| compound | space group | case | method | theoretical energy gap [eV] |
|---|---|---|---|---|
| CsMg3ZnPAs2 | Pmm2, No. 25 | -1.5% biaxial (010) strain at constant perpendicular cell length | HSE | 1.62 |